formula  space group  theory  average nearest-neighbor distance around Te (CN = 3) [angstrom]
PdGeS2Te  C2/m, no. 12  r²SCAN+rVV10  2.584